{"formula": "Na2In3Sn2Pb", "sg": "Pmmm, orthorhombic", "xc": "PBE", "mean separation ⟨d⟩ between tin and its 12 closest neighbors [angstrom]": 3.376}